DFT results

1. α-Ga2O3 (R-3c): r2SCAN meta-GGA calculated largest gap near EF 3.551 eV, calculated gap between the highest occupied and lowest unoccupied levels 3.551 eV [measured: band gap 5.1 eV (α, corundum)]
2. Ge2CO2 (I-4m2), sheet, 1 layer: PBE+D3(BJ) (remark: doubtful) directionally averaged hole effective mass (harmonic mean) 0.667 mₑ
3. Sn₅C₃ (P-43m, cubic), Si atom occupying a C lattice site, 8.33% Si-doped: GGA-PBEsol mean dopant-site bond length (CN = 4) 2.660 Å, lattice volume change on a per-atom basis 2.789 %
4. Sn₂SSe₃ (P2₁/m, monoclinic), 2D sheet, 3L: r2SCAN+D3(BJ) (remark: doubtful) E_vac − E_CBM 5.3 eV
5. In₂GaPAs₂ (P3m1, trigonal): MACE-MPA-0 (machine-learned potential) K0 58 GPa
6. MgZnSSe (P3m1), (11-20) surface, 6.1 Å film: HSE06@PBE calculated energy gap 3.6 eV
7. TlVO3 (Pbcm), (010) surface, 11.0 Å film: AM05 E_vac − E_CBM 3.9 eV
8. RuAl2, (10-10) film, about 15 Å thick ({211} on the underlying cubic axes), with Ge for the outermost Al: r2SCAN meta-GGA WF 4.6 eV